| formula | symmetry | case | method | remark | result |
|---|---|---|---|---|---|
| rhombohedral Pt3Se4Te2 | R3 | point defect Sb_Te (site 2 of 2), substituted fraction x = 1/8 | r²SCAN-L | - | electronic DOS in a window of about ±0.4 eV centered on the Fermi energy 0.284 states/eV per atom |
| cubic InRh2Mg | Fm-3m | point defect Pt_Rh, substituted fraction x = 1/16 | DFT (PBEsol) | - | electronic DOS in a window of about ±0.4 eV centered on the Fermi energy 0.325 states/eV per atom |
| rhombohedral In3La4 | R-3 | - | DFT-LDA | - | electronic DOS in a window of about ±0.4 eV centered on the Fermi energy 1.025 states/eV per atom |
| hexagonal ScCaB4 | P6/mmm | point defect Zr_Sc, substituted fraction x = 1/4 | DFT-LDA | - | electronic DOS in a window of about ±0.4 eV centered on the Fermi energy 0.265 states/eV per atom |
| Pt9Sn2Bi | P4/mmm | - | optB88-vdW | - | electronic DOS in a window of about ±0.4 eV centered on the Fermi energy 0.521 states/eV per atom |
| cubic FeWV2 | Fm-3m | - | LDA (VWN) | doubtful: the average over energy may be far from the value at the Fermi level itself, and can even change the other way | electronic DOS in a window of about ±0.4 eV centered on the Fermi energy 0.910 states/eV per atom |
| orthorhombic SnZnMg | Cmc21 | point defect Cd_Zn, substituted fraction x = 1/8 | AM05 | - | electronic DOS in a window of about ±0.4 eV centered on the Fermi energy 0.254 states/eV per atom |
| PtCuTe4 | P2/m | - | v2-sregTM | - | electronic DOS in a window of about ±0.4 eV centered on the Fermi energy 0.494 states/eV per atom |
| Hf2Ta3Ge4 | P21/c | - | DFT-LDA | - | electronic DOS in a window of about ±0.4 eV centered on the Fermi energy 0.375 states/eV per atom |
| monoclinic ZrSc5P6 | C2/m | neutral point defect Zr_Sc (site 2 of 3), cell size N_atoms = 36 | hybrid DFT (HSE06) | - | electronic DOS in a window of about ±0.4 eV centered on the Fermi energy 0.183 states/eV per atom |
| MoNi2Si3 | R3m | Nb substituting for Mo, 1 in 4 | DFT (r2SCAN) | - | electronic DOS in a window of about ±0.4 eV centered on the Fermi energy 0.410 states/eV per atom |
| cubic NiIrScMg | F-43m | - | DFT (PBEsol) | - | electronic DOS in a window of about ±0.4 eV centered on the Fermi energy 0.423 states/eV per atom |
| tetragonal Ni5Pt2Fe2Mn | P4mm | point defect Ga_Ni (site 5 of 5), with 20% gallium | DFT (r2SCAN) | - | electronic DOS in a window of about ±0.4 eV centered on the Fermi energy 0.786 states/eV per atom; DOS spin polarization near EF -56.98 %; net μ_spin per cell 12.36 Bohr magnetons; largest atomic spin magnetic moment 3.202 Bohr magnetons |
| orthorhombic PdLa3 | Cmcm | neutral point defect V_La (15-fold site), cell size N_atoms = 24 | DFT (r2SCAN) | - | electronic DOS in a window of about ±0.4 eV centered on the Fermi energy 1.289 states/eV per atom |
| rhombohedral Cu3Mg2Ge | R-3m | neutral point defect B_i, cell size N_atoms = 24 | DFT (PBEsol) | - | electronic DOS in a window of about ±0.4 eV centered on the Fermi energy 0.247 states/eV per atom |
| orthorhombic HfMnMgSe4 | Imma | neutral point defect V_Mn, cell size N_atoms = 28 | DFT (r2SCAN) | doubtful: the average over energy may be far from the value at the Fermi level itself, and can even change the other way | electronic DOS in a window of about ±0.4 eV centered on the Fermi energy 0.141 states/eV per atom |
| tetragonal Ni5ZrAs | P4/mmm | - | MS0 | - | electronic DOS in a window of about ±0.4 eV centered on the Fermi energy 0.429 states/eV per atom |
| tetragonal Pd6NbMg | P4/mmm | point defect Ti_Nb, substituted fraction x = 1/4 | DFT (r2SCAN) | - | electronic DOS in a window of about ±0.4 eV centered on the Fermi energy 0.566 states/eV per atom |
| rhombohedral Ti4Zr2HfN7 | R3m | point defect Pb_Ti (site 1 of 4), with 25% lead | DFT-LDA | - | electronic DOS in a window of about ±0.4 eV centered on the Fermi energy 0.286 states/eV per atom |
| TaW3Nb | Fmm2 | - | DFT (r2SCAN) | - | electronic DOS in a window of about ±0.4 eV centered on the Fermi energy 0.585 states/eV per atom; G_VRH 96.42 GPa; E_VRH 257.8 GPa; Poisson's ratio (Hill) 0.337; isotropic aggregate VP 4.868 km s⁻¹; transverse elastic wave velocity in the polycrystal 2.415 km s⁻¹ |
| 1T-niobium(IV) sulfide | - | point defect O_S, substituted fraction x = 1/18 | MN15-L | - | electronic DOS in a window of about ±0.4 eV centered on the Fermi energy 0.456 states/eV per atom |
| Co8LiZn3Ge4 | I4/mmm | - | BEEF-vdW | - | electronic DOS in a window of about ±0.4 eV centered on the Fermi energy 0.535 states/eV per atom |
| tetragonal Al5NiIrRu3 | P4mm | - | r²SCAN+rVV10 | - | electronic DOS in a window of about ±0.4 eV centered on the Fermi energy 0.465 states/eV per atom |
| cubic ZnCu2Zr | Fm-3m | neutral point defect V_Zr, cell size N_atoms = 32 | hybrid DFT (HSE06) | - | electronic DOS in a window of about ±0.4 eV centered on the Fermi energy 0.393 states/eV per atom |